Calculated properties

According to r2SCAN+rVV10, amorphous HfYZrON (18.8 at.% Hf, 12.4 at.% Y, 6.4 at.% Zr, 48.6 at.% O and 13.7 at.% N) (remark: a learned potential made the glass) has a harmonic phonon specific heat at 500 K of 0.373 J g⁻¹ K⁻¹ and a harmonic phonon specific heat at 600 K of 0.384 J g⁻¹ K⁻¹. At the r2SCAN+rVV10 level, amorphous zirconium barium oxide (Ba/(Zr+Ba) = 0.25) (remark: a learned potential made the glass; this method failed its lab check; its conductivities tend to be low) shows a κ at room temperature in the Allen-Feldman model of 0.766 W/(m·K) and an α(300 K) of 0.344 mm²/s. At the r2SCAN+rVV10 level, amorphous As–S (27 at.% As and 73 at.% S) (remark: a learned potential made the glass) shows a harmonic phonon specific heat at 500 K of 0.547 J g⁻¹ K⁻¹ and a harmonic phonon specific heat at 600 K of 0.554 J g⁻¹ K⁻¹. At the r2SCAN level, amorphous zinc silicon tin oxide (Si/(Zn+Si+Sn) = 0.14, Sn/(Zn+Si+Sn) = 0.06) (remark: a learned potential made the glass) shows a low-frequency dielectric constant of 11.074. According to r2SCAN+rVV10, amorphous silicon calcium yttrium oxide (Ca/(Si+Ca+Y) = 0.17, Y/(Si+Ca+Y) = 0.11) (remark: a learned potential made the glass) has an electronic dielectric constant of 2.49 and an εs of 6.30. According to r2SCAN+rVV10, amorphous Ge13Te55Se32 (remark: a learned potential made the glass) has a harmonic phonon specific heat at 100 K of 0.185 J g⁻¹ K⁻¹, a harmonic phonon specific heat at 150 K of 0.209 J g⁻¹ K⁻¹, a harmonic phonon specific heat at 200 K of 0.220 J g⁻¹ K⁻¹, a harmonic phonon specific heat at 250 K of 0.226 J g⁻¹ K⁻¹, a harmonic phonon specific heat at room temperature of 0.229 J g⁻¹ K⁻¹ and a harmonic phonon specific heat at 400 K of 0.233 J g⁻¹ K⁻¹. At the r2SCAN+rVV10 level, amorphous Si0.744C0.192N0.064:H (22 at.% H, 1.983 g/cc) (remark: a learned potential made the glass) shows a tensile modulus of 81.884 GPa, a mean bond length ⟨d⟩ of 2.162 angstrom, a per-atom formation energy of 0.145 eV atom⁻¹ and a pressure (−Tr(σ)/3) of -2.543 GPa. At the r2SCAN+rVV10 level, amorphous In–Ge–As–S (6 at.% In, 23 at.% Ge, 20 at.% As and 51 at.% S) (remark: a learned potential made the glass) shows an average Z*(As) of 0.52 e, an average Z*(Ge) of 2.43 e, an average Z*(In) of 2.96 e and an average Z*(S) of -1.68 e. According to r2SCAN, CaZrCu glass (atomic ratio Ca:Zr:Cu = 40:40:20) (remark: a learned potential made the glass; the alloy has partly unmixed) has a harmonic phonon specific heat at 100 K of 0.290 J g⁻¹ K⁻¹, a harmonic phonon specific heat at 150 K of 0.335 J g⁻¹ K⁻¹, a harmonic phonon specific heat at 200 K of 0.355 J g⁻¹ K⁻¹, a harmonic phonon specific heat at 250 K of 0.364 J g⁻¹ K⁻¹, a harmonic phonon specific heat at room temperature of 0.370 J g⁻¹ K⁻¹ and a harmonic phonon specific heat at 400 K of 0.375 J g⁻¹ K⁻¹. According to r2SCAN, Al–Y–Ni glass (88 at.% Al, 6.4 at.% Y and 5.6 at.% Ni) (remark: a learned potential made the glass) has a Kubo-Greenwood dc resistivity at room temperature of 58.2 micro-ohm cm. At the r2SCAN with HSE06's shift level, amorphous indium silicon tungsten oxide (Si/(In+Si+W) = 0.26, W/(In+Si+W) = 0.19) (remark: a learned potential made the glass) shows a calculated Tauc bandgap Eg of 4.006 eV and a refractive index at a wavelength of 633 nm of 1.880. At the HSE06 level, cobalt at the lanthanum position (Co_La) in amorphous LaO (atomic ratio La:O = 40:60) (site-to-site average) (remark: this method failed its lab check; a learned potential made the glass) shows a U_eff (q = 0) of 1.13 eV and a U_eff (q = -1) of 1.82 eV.